LAK on r²SCAN geometries gives an O atom (bonded to 4 In at 2.12 to 2.33 Å) in amorphous In-Ga oxide (In:Ga = 1:1) (defect-free, quenched sample 6) (remark: such values missed their lab check; a learned potential made the glass) a ¹⁷O QCC (C_Q) of 0.47 MHz. HSE06 on r²SCAN geometries gives an O atom (bonded to 2 In and 2 Zn; 2.84 Å from the defect) at an O vacancy holding one H (charge -1; as H on metal; the missing O was bonded to 2 In and 2 Zn; nearest metals Zn at 2.0 Å, In at 2.0 Å, Zn at 2.2 Å, In at 2.4 Å and Zn at 3.1 Å) in a-InGaZnO (In:Ga:Zn = 5:1:6) (remark: such values missed their lab check; a learned potential made the glass; it may ionize in a larger cell; metals trap two of the electrons, and in HSE06 such forms are almost never as stable as charge +1) a ¹⁷O QCC (C_Q) of -1.64 MHz. r²SCAN predicts that an O atom (bonded to 3 In and 1 Zn; 3.85 Å from the defect) at an O vacancy (charge +2; the missing O was bonded to 2 In and 2 Zn; nearest metals Zn at 2.1 Å, In at 2.3 Å, Zn at 2.5 Å, In at 3.0 Å and In at 3.6 Å) in a-InZnO (In:Zn = 1:1) (remark: such values missed their lab check; a learned potential made the glass; includes a lasting rearrangement of the glass) has a ¹⁷O QCC (C_Q) of 1.12 MHz and an asymmetry ηQ of the quadrupole coupling tensor of 0.81. r²SCAN gives an O atom (neighbours Ga at 1.83 Å (which has 4 O), In at 2.06 Å (5 O), In at 2.25 Å (6 O); H at 2.07 Å; 2.07 Å from the defect) at an O vacancy holding one H (charge -1; as H on metal; the missing O was bonded to 2 In and 2 Ga; nearest metals Ga at 1.6 Å, Ga at 1.7 Å, In at 2.5 Å, In at 2.9 Å and In at 3.5 Å) in amorphous In-Ga-Zn oxide (In:Ga:Zn = 3:2:1) (remark: such values missed their lab check; a learned potential made the glass; metals trap two of the electrons, and in HSE06 such forms are almost never as stable as charge +1; includes a lasting rearrangement of the glass) a ¹⁷O QCC (C_Q) of 6.78 MHz and an asymmetry ηQ of the quadrupole coupling tensor of 0.24. HSE06 on r²SCAN geometries predicts that an O atom (bonded to 2 In and 1 Ga; 2.72 Å from the defect) at interstitial H (charge -1; as H on metal; nearest metals Ga at 1.6 Å, In at 2.1 Å, In at 2.6 Å, In at 3.2 Å and In at 3.5 Å) in amorphous In-Ga oxide (In:Ga = 2:1) (remark: such values missed their lab check; a learned potential made the glass; usually not the lowest form at this charge) has a ¹⁷O QCC (C_Q) of 5.53 MHz. LAK on r²SCAN geometries predicts that an O atom (bonded to 2 In and 1 Zn; to 2 In and 2 Zn without the defect; 2.23 Å from the defect) at an O vacancy (charge +2; the missing O was bonded to 2 In and 1 Ga; nearest metals In at 2.3 Å, In at 2.3 Å, Ga at 3.2 Å, Ga at 3.3 Å and Ga at 3.3 Å) in a-InGaZnO (In:Ga:Zn = 1:1:2) (remark: such values missed their lab check; a learned potential made the glass; includes a lasting rearrangement of the glass) has a ¹⁷O QCC (C_Q) of 5.86 MHz. LAK on r²SCAN geometries predicts that an O atom (bonded to 3 Ga; 3.34 Å from the defect) at interstitial H (charge -1; as a hydroxyl; nearest metals Ga at 2.3 Å, Ga at 2.3 Å, Ga at 2.4 Å, Ga at 2.5 Å and Ga at 2.9 Å) in glassy Ga2O3 (remark: such values missed their lab check; a learned potential made the glass; metals trap two of the electrons; includes a lasting rearrangement of the glass) has a ¹⁷O QCC (C_Q) of 3.99 MHz. r²SCAN gives an O atom (bonded to 3 In and 1 Ga; 2.41 Å from the defect) at an O vacancy holding one H (charge +1; as H on metal; the missing O was bonded to 2 In and 1 Ga; nearest metals In at 1.8 Å, In at 2.2 Å, Ga at 2.8 Å, In at 3.2 Å and In at 3.6 Å) in a-InGaZnO (In:Ga:Zn = 10:1:1) (remark: such values missed their lab check; a learned potential made the glass) a ¹⁷O QCC (C_Q) of -3.41 MHz and an asymmetry ηQ of the quadrupole coupling tensor of 0.61. HSE06 on r²SCAN geometries predicts that an O atom (bonded to 1 Ga and 2 Zn; 3.10 Å from the defect) at interstitial H (charge -1; as H on metal; nearest metals Zn at 1.6 Å, Zn at 1.7 Å, Ga at 2.5 Å, Zn at 2.9 Å and Zn at 2.9 Å) in a-GaZnO (Ga:Zn = 1:2) (remark: such values missed their lab check; a learned potential made the glass; usually not the lowest form at this charge; includes a lasting rearrangement of the glass) has a ¹⁷O QCC (C_Q) of 5.49 MHz. LAK on r²SCAN geometries gives an O atom (bonded to 2 Ga and 1 Zn at 1.86 to 1.92 Å) in a-GaZnO (Ga:Zn = 1:5) (defect-free, quenched sample 7) (remark: such values missed their lab check; a learned potential made the glass) a ¹⁷O QCC (C_Q) of 5.78 MHz. r²SCAN gives an O atom (of a hydroxyl; neighbours Zn at 1.96 Å (which has 4 O), Ga at 2.11 Å (5 O), Zn at 2.27 Å (5 O); H at 0.974 Å; 0.97 Å from the defect) at interstitial H (charge -1; as a hydroxyl; nearest metals Zn at 2.4 Å, Zn at 2.5 Å, Ga at 2.6 Å, Ga at 2.8 Å and Zn at 3.0 Å) in a-GaZnO (Ga:Zn = 1:1) (remark: such values missed their lab check; a learned potential made the glass; metals trap two of the electrons; includes a lasting rearrangement of the glass) a ¹⁷O QCC (C_Q) of -5.86 MHz and an asymmetry ηQ of the quadrupole coupling tensor of 0.17. HSE06 on r²SCAN geometries predicts that an O atom (bonded to 1 In and 2 Ga; 3.07 Å from the defect) at interstitial H (charge +1; as a hydroxyl; nearest metals Ga at 2.5 Å, Zn at 2.5 Å, Zn at 2.6 Å, In at 2.8 Å and Ga at 3.0 Å) in amorphous In-Ga-Zn oxide (In:Ga:Zn = 1:2:1) (remark: such values missed their lab check; a learned potential made the glass) has a ¹⁷O QCC (C_Q) of 7.06 MHz. r²SCAN predicts that an O atom (of a hydroxyl; neighbours Ga at 1.84 Å (which has 4 O), Ga at 1.95 Å (4 O); H at 1.002 Å; 1.0 Å from the defect) at an O vacancy holding two H (charge +2; as one H on metal and a hydroxyl; the missing O was bonded to 3 Ga; nearest metals Ga at 1.8 Å, Ga at 2.1 Å, Ga at 2.1 Å, Ga at 3.1 Å and Ga at 3.6 Å) in a-InGaO (In:Ga = 1:5) (remark: such values missed their lab check; a learned potential made the glass) has a ¹⁷O QCC (C_Q) of 7.30 MHz and an asymmetry ηQ of the quadrupole coupling tensor of 0.39. r²SCAN with semicore states predicts that an O atom (bonded to 1 In and 3 Zn at 1.94 to 2.24 Å) in amorphous In-Zn oxide (In:Zn = 1:3) (defect-free, quenched sample 5) (remark: such values missed their lab check; a learned potential made the glass) has a ¹⁷O QCC (C_Q) of -2.51 MHz. HSE06 on r²SCAN geometries predicts that an O atom (bonded to 4 In; 3.11 Å from the defect) at an O vacancy with one H 2.6 Å away (charge -1; as H on metal; the missing O was bonded to 3 In; the metals nearest to the vacant site are In at 1.7 Å, In at 1.8 Å, In at 2.3 Å, In at 3.1 Å and Ga at 3.4 Å) in a-InGaZnO (In:Ga:Zn = 2:1:1) (remark: such values missed their lab check; a learned potential made the glass; it may ionize in a larger cell; metals trap two of the electrons, and in HSE06 such forms are almost never as stable as charge +1) has a ¹⁷O QCC (C_Q) of 2.99 MHz. r²SCAN gives an O atom (bonded to 2 Ga and 1 Zn; 3.85 Å from the defect) at interstitial H (charge +1; as a hydroxyl; nearest metals Ga at 2.4 Å, In at 2.6 Å, Zn at 2.7 Å, Ga at 2.9 Å and Zn at 3.4 Å) in amorphous InGaZnO4 with a low mass density of 5.24 g cm⁻³ (remark: such values missed their lab check; a learned potential made the glass) a ¹⁷O QCC (C_Q) of 5.48 MHz and an asymmetry ηQ of the quadrupole coupling tensor of 0.65. r²SCAN gives an O atom (bonded to 1 Ga and 2 Zn; 3.57 Å from the defect) at an O vacancy (charge +2; the missing O was bonded to 2 Ga and 1 Zn; nearest metals Ga at 2.0 Å, Ga at 2.1 Å, Zn at 2.5 Å, Ga at 3.6 Å and Zn at 3.7 Å) in a-GaZnO (Ga:Zn = 5:1) (remark: such values missed their lab check; a learned potential made the glass) a ¹⁷O QCC (C_Q) of 5.12 MHz and an asymmetry ηQ of the quadrupole coupling tensor of 0.40. r²SCAN predicts that an O atom (bonded to 2 In and 2 Ga; to 2 In and 1 Ga without the defect; 2.57 Å from the defect) at an O vacancy (charge 0; the missing O was bonded to 1 In and 3 Ga; nearest metals Ga at 1.6 Å, Ga at 1.7 Å, Ga at 2.3 Å, In at 2.7 Å and Ga at 3.2 Å) in a-InGaO (In:Ga = 1:2) (remark: such values missed their lab check; a learned potential made the glass) has a ¹⁷O QCC (C_Q) of -2.91 MHz and an asymmetry ηQ of the quadrupole coupling tensor of 0.66. LAK on r²SCAN geometries gives an O atom (bonded to 2 In and 1 Ga; 2.70 Å from the defect) at an O vacancy holding two H (charge +2; as one H on metal and a hydroxyl; the missing O was bonded to 1 In and 2 Zn; nearest metals Zn at 1.9 Å, Zn at 2.0 Å, In at 2.1 Å, In at 3.3 Å and Ga at 3.4 Å) in a-InGaZnO (In:Ga:Zn = 3:1:2) (remark: such values missed their lab check; a learned potential made the glass) a ¹⁷O QCC (C_Q) of 5.24 MHz. LAK on r²SCAN geometries predicts that an O atom (bonded to 2 In, 1 Ga and 1 Zn; 3.99 Å from the defect) at interstitial H (charge -1; as a hydroxyl; nearest metals In at 2.7 Å, In at 2.7 Å, In at 2.7 Å, In at 2.8 Å and Ga at 3.1 Å) in a-InGaZnO (In:Ga:Zn = 3:1:1) (remark: such values missed their lab check; a learned potential made the glass; metals trap two of the electrons, and in HSE06 such forms are almost never as stable as charge +1; includes a lasting rearrangement of the glass) has a ¹⁷O QCC (C_Q) of 1.45 MHz. r²SCAN with semicore states gives an O atom (bonded to 3 In at 2.05 to 2.21 Å) in a-InZnO (In:Zn = 2:1) (defect-free, quenched sample 3) (remark: such values missed their lab check; a learned potential made the glass) a ¹⁷O QCC (C_Q) of 2.87 MHz. HSE06 on r²SCAN geometries predicts that an O atom (bonded to 3 In and 1 Ga; to 2 In and 1 Ga without the defect; 3.34 Å from the defect) at interstitial H (charge -1; as a hydroxyl; nearest metals Ga at 2.3 Å, In at 2.8 Å, In at 2.8 Å, In at 2.9 Å and Ga at 2.9 Å) in a-InGaZnO (In:Ga:Zn = 2:3:1) (remark: such values missed their lab check; a learned potential made the glass; metals trap two of the electrons, and in HSE06 such forms are almost never as stable as charge +1; includes a lasting rearrangement of the glass) has a ¹⁷O QCC (C_Q) of 2.26 MHz. LAK on r²SCAN geometries predicts that an O atom (bonded to 1 In and 2 Ga at 1.82 to 2.11 Å) in a-InGaZnO (In:Ga:Zn = 1:4:1) (defect-free, quenched sample 5) (remark: such values missed their lab check; a learned potential made the glass) has a ¹⁷O QCC (C_Q) of 4.47 MHz. r²SCAN gives an O atom (bonded to 3 In and 1 Zn; 3.10 Å from the defect) at an O vacancy holding one H (charge -1; as H on metal; the missing O was bonded to 2 In, 1 Ga and 1 Zn; nearest metals Ga at 1.8 Å, In at 2.1 Å, In at 2.2 Å, Zn at 2.2 Å and In at 3.5 Å) in a-InGaZnO (In:Ga:Zn = 5:1:3) (remark: such values missed their lab check; a learned potential made the glass; it may ionize in a larger cell; metals trap two of the electrons, and in HSE06 such forms are almost never as stable as charge +1) a ¹⁷O QCC (C_Q) of -1.66 MHz and an asymmetry ηQ of the quadrupole coupling tensor of 0.77.